We ran r2SCAN ΔSCF on r2SCAN+rVV10 geometries on a C atom (in C3H5O; bonded to O and C, and to Si and Ni of the surface) of reacted EtCOOH (split into C3H5O (on Ni and Si) and OH (on Si)) on pristine (010) facet of Pnma NiSi (smallest lattice constant b) (coverage 0.89 per nm²) (remark: not checked against measurements; the thin slab distorts; the surface is metastable, as it has a lower form; other products may be lower) and found that its C 1s core-electron binding energy shift (ΔCEBE) from C bonded to 2 O and C in an isolated EtCOOH molecule, with the adsorbate-free slab's work function added is -6.02 eV, its initial-state part of the C 1s shift (relative to C bonded to 2 O and C in gaseous EtCOOH, after adding the adsorbate-free surface's work function) is -1.18 eV and its final-state (screening) part of the C 1s shift (relative to C bonded to 2 O and C in gaseous EtCOOH, after adding the adsorbate-free surface's work function) is -4.84 eV.
When a C atom (in C8H19MoN2O; bonded to 3 H and C; one of 6 alike) of the adsorbed product of the step O-Mo(NtBu)2(NMe2)* + H2O → O-Mo(NtBu)2(OH)* + HNMe2 (earlier: Mo(NtBu)2(NMe2)2 binds at O-H and loses NMe2 as HNMe2) on (101) surface of α-cristobalite SiO2 with a single-silanol density of 4.9 nm⁻² (coverage 0.61 per nm²) is calculated with PBEsol ΔSCF on r2SCAN+rVV10 geometries (remark: not checked against measurements; the product may have lower forms), the core-level C 1s binding-energy shift (relative to C bonded to 3 H and C in gaseous Mo(NtBu)2(NMe2)2) is 0.20 eV.
We ran r2SCAN ΔSCF on r2SCAN+rVV10 geometries on a C atom (in C4H12NSi; bonded to 3 H and C; one of 2 alike) of the adsorbed product of the step Si-H* + SiH2(NEt2)2 → Si-SiH2(NEt2)* + HNEt2 on Si(100)-(2×1):H with H–Si–Si–H dimers (coverage 0.85 per nm²) (remark: not checked against measurements; the product may have lower forms) and found that its core-level C 1s binding-energy shift (relative to C bonded to 3 H and C in gaseous SiH2(NEt2)2) is -0.76 eV, its initial-state part of the C 1s shift (relative to C bonded to 3 H and C in gaseous SiH2(NEt2)2) is 0.37 eV and its final-state (screening) part of the C 1s shift (relative to C bonded to 3 H and C in gaseous SiH2(NEt2)2) is -1.13 eV.
When a C atom (bonded to 3 H and Si; one of 6 alike) of intact adsorbed SiMe3(NHSiMe3) on bare monoclinic ZrO2(-111) (coverage 0.75 per nm²) is calculated with PBEsol ΔSCF on r2SCAN+rVV10 geometries (remark: not checked against measurements; at best metastable, as a reacted form is lower), the core-level C 1s binding-energy shift (relative to C bonded to 3 H and Si in gaseous SiMe3(NHSiMe3)) is -0.04 eV.
When silicon-site boron in 4H-silicon carbide [P63mc] (4H polytype, charge -1, on the Si site with 4 C at 1.89 to 1.90 Å, atom: C with 1 B at 1.78 Å and 3 Si at 1.88 Å, 1.8 Å from the defect) is calculated with r2SCAN ΔSCF (remark: such values missed their lab check), the ΔEB(C 1s) relative to the same site in the perfect lattice is -0.66 eV, the C 1s core-level shift with respect to the site-averaged pristine bulk value is -0.69 eV, the initial-state term of ΔEB(C 1s) (defective minus perfect crystal, same site) is -0.60 eV and the core-hole screening component of the carbon 1s XPS chemical shift vs. the same crystallographic site in the defect-free crystal is -0.06 eV.
We ran r2SCAN ΔSCF on r2SCAN+rVV10 geometries on a C atom (in CH3O2S; bonded to 3 H and S) of reacted MeSO3H (split into CH3O2S (on Ti) and OH (on Ti)) on clean TiN(100) slab (coverage 0.86 per nm²) (remark: not checked against measurements; other products may be lower; the hole is probably overscreened in this small cell) and found that its core-level C 1s binding-energy shift (relative to C bonded to 3 H and S in gaseous MeSO3H, after adding the adsorbate-free surface's work function) is -3.33 eV and its final-state (screening) part of the C 1s shift (relative to C bonded to 3 H and S in gaseous MeSO3H, after adding the adsorbate-free surface's work function) is -2.21 eV.
When a C atom (bonded to 2 H and 2 C; one of 2 alike) of intact adsorbed Ru(EtCp)2 on bare α-Al2O3(0001) (coverage 0.73 per nm²) is calculated with HSE06 ΔSCF on r2SCAN+rVV10 geometries (remark: not checked against measurements), the core-level C 1s binding-energy shift (relative to C bonded to 2 H and 2 C in gaseous Ru(EtCp)2) is -0.03 eV.
When a C atom (bonded to 3 Si at 1.88 Å; 0.0 Å from the defect's centre; 0.4 Å into the amorphous SiO2 from the interface at the Si face (0001) of 4H-SiC) at a C dangling bond (backed by three Si, a C adatom on the hollow site) (charge -1; 0.4 Å into the amorphous SiO2 from the interface at the Si face (0001) of 4H-SiC) in a stack of SiO2 on the {0001} faces of 4H-SiC (structural model 4) is calculated with HSE06 ΔSCF (remark: atoms' shifts narrowly missed their lab check; one small model of the interface; includes this model's interface dipole), the C 1s binding energy shift with respect to the average in the interior of defect-free 4H-SiC is -1.93 eV.
When a C atom (bonded to H, 2 C and Ru, and to Ir of the surface) of intact adsorbed Ru(EtCp)2 on p(2×2)-O/Ir(111) (0.25 ML, fcc hollow) (coverage 0.98 per nm²) is calculated with RPBE ΔSCF on r2SCAN+rVV10 geometries (remark: not checked against measurements; partly dissociated, with a bond stretched by over 18%), the C 1s core-level shift (CLS), vacuum-aligned by adding the adsorbate-free surface's work function, referenced to C bonded to H, 2 C and Ru in an isolated Ru(EtCp)2 molecule (heavy-neighbour distances 1.43, 1.43 and 2.18 Å) is 0.63 eV.
We ran r2SCAN ΔSCF on r2SCAN+rVV10 geometries on a C atom (bonded to 2 H and 2 C; one of 2 alike) of intact adsorbed Ru(EtCp)2 on Ru(0001), with a quarter layer of O in hcp hollows (2×2) (coverage 0.99 per nm²) (remark: not checked against measurements) and found that its core-level C 1s binding-energy shift (relative to C bonded to 2 H and 2 C in gaseous Ru(EtCp)2, after adding the adsorbate-free surface's work function) is -0.32 eV, its initial-state part of the C 1s shift (relative to C bonded to 2 H and 2 C in gaseous Ru(EtCp)2, after adding the adsorbate-free surface's work function) is 1.14 eV and its final-state (screening) part of the C 1s shift (relative to C bonded to 2 H and 2 C in gaseous Ru(EtCp)2, after adding the adsorbate-free surface's work function) is -1.46 eV.
When a C atom (bonded to 3 H and Si; one of 3 alike) of intact adsorbed SiMe3Cl on clean W(110) (coverage 0.88 per nm²) is calculated with PBEsol ΔSCF on r2SCAN+rVV10 geometries (remark: not checked against measurements; at best metastable, as a reacted form is lower), the C 1s core-level shift relative to C bonded to 3 H and Si in gas-phase SiMe3Cl (adsorbate-free surface's work function added) is -0.93 eV.
When a C atom (in C3H9Si; bonded to 3 H and Si; one of 2 alike) of reacted SiMe3Cl (split into C3H9Si (on Al and N) and Cl (on Al)) on clean AlN(10-10) slab (coverage 1.08 per nm²) is calculated with r2SCAN ΔSCF on r2SCAN+rVV10 geometries (remark: not checked against measurements; other products may be lower), the C 1s BE shift referenced to C attached to 3 H and one Si in chlorotrimethylsilane vapor is -1.33 eV, the initial-state part of the C 1s shift (relative to C bonded to 3 H and Si in gaseous SiMe3Cl) is -0.09 eV and the final-state (screening) part of the C 1s shift (relative to C bonded to 3 H and Si in gaseous SiMe3Cl) is -1.24 eV.
When a C atom (in C2H6Ga; bonded to 3 H and Ga; C-Ga 1.96 Å) of reacted GaMe3 (split into C2H6Ga (on O) and CH3 (on Ga)) on bare amorphous InGaZnO4 (coverage 0.86 per nm²) is calculated with PBEsol ΔSCF on r2SCAN+rVV10 geometries (remark: not checked against measurements; one small patch, and a learned potential made the glass; other products may be lower), the C 1s binding energy shift with respect to C bound to 3 H and one Ga in gaseous trimethylgallium is -0.17 eV.
We ran r2SCAN ΔSCF on r2SCAN+rVV10 geometries on a C atom (bonded to 3 H and C) of intact adsorbed EtSH on pristine monoclinic HfO2(001) (coverage 0.95 per nm²) (remark: not checked against measurements; the surface is metastable, as it has a lower form; at best metastable, as a reacted form is lower) and found that its C 1s core-electron binding energy shift (ΔCEBE) from C bonded to 3 H and C in an isolated EtSH molecule is -0.17 eV, its initial-state part of the C 1s shift (relative to C bonded to 3 H and C in gaseous EtSH) is 0.87 eV and its final-state (screening) part of the C 1s shift (relative to C bonded to 3 H and C in gaseous EtSH) is -1.04 eV.
When a C atom (in CH3; bonded to 3 H, and to 3 Mo of the surface; one of 2 alike) of the adsorbed product of the step AlMe2* → AlMe* + Me* (earlier: AlMe3 monomer dissociates at its bond to Me) on clean Mo(110) (coverage 0.89 per nm²) is calculated with r2SCAN ΔSCF on r2SCAN+rVV10 geometries (remark: not checked against measurements; the product may have lower forms), the C 1s core-level shift (CLS) referenced to C coordinated by 3 H and Al in the free AlMe3 molecule, aligned to the vacuum level by adding the adsorbate-free surface's work function is -0.65 eV, the initial-state part of the C 1s shift (relative to C bonded to 3 H and Al in gaseous AlMe3, after adding the adsorbate-free surface's work function) is 2.63 eV and the final-state (screening) part of the C 1s shift (relative to C bonded to 3 H and Al in gaseous AlMe3, after adding the adsorbate-free surface's work function) is -3.28 eV.
We ran RPBE ΔSCF on r2SCAN+rVV10 geometries on a C atom (in C5CrO5; bonded to O and Cr; one of 2 alike) of reacted Cr(CO)6 (split into C5CrO5 (on Al and Ru) and CO (on Al and Ru)) on bare RuAl(110) (coverage 1.00 per nm²) (remark: not checked against measurements; other products may be lower) and found that its binding-energy shift ΔEb of the C 1s photoemission peak after adding the work function of the surface without adsorbates, taking C attached to O and Cr in gas-phase Cr(CO)6 as zero is -3.19 eV.
When a C atom (bonded to H, N and C, and to Si of the surface) of intact adsorbed pyrrole on pristine C54 TiSi2(001) (coverage 0.64 per nm²) is calculated with RPBE ΔSCF on r2SCAN+rVV10 geometries (remark: not checked against measurements; the thin slab distorts; the surface is metastable, as it has a lower form), the core-level C 1s binding-energy shift (relative to C bonded to H, N and C in gaseous pyrrole, after adding the adsorbate-free surface's work function) is -1.83 eV.
We ran r2SCAN ΔSCF on r2SCAN+rVV10 geometries on a C atom (in C5H11O2; bonded to H, 2 O and C) of reacted tBuCOOH (turned into C5H11O2 (with H from the slab, on Si)) on Si0.5Ge0.5(100)-(2×1) with the dangling bond of every dimer atom saturated by one H (coverage 0.82 per nm²) (remark: not checked against measurements; one random arrangement of the alloy; other products may be lower) and found that its core-level C 1s binding-energy shift (relative to C bonded to 2 O and C in gaseous tBuCOOH) is -2.26 eV, its initial-state part of the C 1s shift (relative to C bonded to 2 O and C in gaseous tBuCOOH) is -0.27 eV and its final-state (screening) part of the C 1s shift (relative to C bonded to 2 O and C in gaseous tBuCOOH) is -1.99 eV.
We ran r2SCAN ΔSCF on r2SCAN+rVV10 geometries on a C atom (bonded to 3 F, and to Al of the surface) of intact adsorbed CF3 on clean NiAl(110) slab (coverage 1.08 per nm²) (remark: not checked against measurements; at best metastable, as a reacted form is lower) and found that its C 1s CLS relative to C coordinated to 4 H in an isolated CH4 molecule, with the pre-adsorption surface work function added is 2.99 eV, its initial-state (IS) shift of the C 1s core-electron binding energy from that of C attached to 4 H in gaseous CH4, corrected by adding the adsorbate-free surface's work function is 6.02 eV and its core-hole screening part of ΔEB(C 1s) relative to C coordinated by 4 H in CH4(g), with the adsorbate-free work function Φ added is -3.03 eV.